DFT results

At the r2SCAN+rVV10 level, a Cl atom (bonded to Al, and to Hf of the surface) of intact adsorbed AlCl3 on monoclinic HfO2 (-111) surface after fluorination (18.3 × 10¹⁴ F atoms/cm²) (coverage = 0.76/nm2) (remark: the surface is metastable, as it has a lower form; a bond of the surface opens) shows an internuclear distance of the chlorine-aluminum bond of 2.26 Å, a d(Cl–Hf_surf) of 2.59 Å and a perpendicular height above the outermost heavy atom of the adsorbate-free substrate of 1.3 Å.
According to r2SCAN+rVV10, a Cl atom (bonded to Al; one of 2 alike) of intact adsorbed AlMeCl2 on OH/H-terminated Si(100)-(2×1) (one of each per dimer, all OH on the same side of the dimer row) (coverage = 0.85/nm2) (remark: the surface is metastable, as it has a lower form) has an internuclear distance of the chlorine-aluminum bond of 2.14 Å and a perpendicular height above the outermost heavy atom of the adsorbate-free substrate of 0.6 Å.